Calculated properties

Formula & Functional & Remark & Result \\
\hline
amorphous Se-S-Si (21 at.% S and 6 at.% Si, balance Se) & r²SCAN & a learned potential made the glass & static relative permittivity ε_r 7.23 \\
amorphous Se-Te-Ge (37 at.% Te and 13 at.% Ge, balance Se) & r2SCAN+rVV10 & a learned potential made the glass & mass per unit volume 4.882 g/cc; Young's modulus 16.0 GPa; average CN 2.35; average bond distance 2.533 Å; formation energy -0.0151 eV/atom \\
amorphous Zr74W26 oxide & r2SCAN with HSE06's shift & a learned potential made the glass & calculated band gap energy by the Tauc method 4.22 eV; index of refraction at 633 nm 2.141 \\
amorphous ITZO (In:Sn:Zn = 59:31:10) & r2SCAN with HSE06's shift & a learned potential made the glass & calculated band gap energy by the Tauc method 2.05 eV; index of refraction at 633 nm 2.123 \\